Calculated properties

GeBi2Sb2Te7 (P-3m1), Cl substituting for Te (next to 3 Sb), 1 in 21 / TPSS (remark: doubtful: it includes the strain energy of another functional's geometry) / substitution energy E_sub -0.09 eV
CdHg4S2Se3 (Imm2) / r2SCAN meta-GGA / atomic volume 28.0 Å³/atom
K3Ag3Sb2 (R-3m) / r2SCAN meta-GGA / calculated widest band gap in the vicinity of the Fermi level 1.463 eV / calculated ε(lowest unoccupied) − ε(highest occupied) 1.463 eV
In5AsSb4 (Cm), neutral In-on-Sb antisite defect (site 3 of 4), 30-atom cell / r²SCAN+rVV10 / calculated ε(lowest unoccupied) − ε(highest occupied) 0.000 eV
KHSeO3 (P-1) / DFT-LDA / atomic volume 12.9 Å³/atom
Ba8Sr6Ir (R-3), neutral Sr-site vacancy, 30-atom cell, from the pure elements / HSE06 hybrid DFT (remark: doubtful: it includes the strain energy of another functional's geometry) / formation energy 0.91 eV
Co3CuAl2 (P3m1) / DFT (PBEsol) (remark: doubtful) / magnetization M 0.53 μB per atom
TiPt9Pd2 (P4/mmm), Cd substituting for Pd, 1 in 4 / HSE06 hybrid DFT / substitution energy E_sub -0.92 eV